Simulation summary

PBE run on orthorhombic titanium silicide TiSi (Cmmm), (0 1 0) surface, film thickness 8.4 Å finished: mean distance to the nearest neighbour = 2.633 Å, distance between the film's outermost nuclei = 6.302 Å, shortest distance between two atoms = 2.632 Å
HSE06@PBE run on α-PbF2 (Pnma), (010) surface, 3.9 Å film finished: calculated band gap = 5.9 eV [observed: bulk PbF2 (phase not stated): band gap 5.8 eV (300 K)]
PBE run on hcp Rh (P63/mmc), (0001) surface, 8.8 Å film finished: mean distance to the nearest neighbour = 2.682 Å, distance between the film's outermost nuclei = 6.518 Å, shortest distance between two atoms = 2.682 Å
revPBE run on rhombohedral ordered Sn0.5Ge0.125Si0.375 (R3m), In substituting for Sn (site 1 of 4), doped with 25% indium and biaxially strained by +1% in the (0001) plane finished: density of states within about 0.4 eV of the Fermi level = 0.246 states/eV per atom
PBEsol run on 2H-SiC (P63mc), (10-10) surface, 10.7 Å film, hydrogen-capped finished: calculated smallest direct gap = 2.922 eV [observed: bulk SiC (3C, F-43m): smallest direct gap 6.0 eV (298 K)]
rSCAN run on wurtzite MgTe (P63mc), neutral Te vacancy, 36-atom cell finished: calculated widest gap near the Fermi level = 1.797 eV, calculated gap between filled and empty levels = 1.797 eV [observed: undoped MgTe (β, wurtzite, P63mc): band gap 3.49 eV (direct)]
PBEsol run on coloradoite (HgTe), (1 1 0) surface, film thickness 11.7 Å finished: electron affinity = 4.6 eV [observed: HgTe (F-43m): electron affinity 5.5 eV]
PBE+D3(BJ) run on monoclinic ordered W0.5Mo0.5O2 (Cm), ultrathin sheet, 2 ML finished: mean distance to the nearest neighbour = 2.037 Å, height between the outermost atoms = 7.500 Å, mean spacing of the layers = 5.031 Å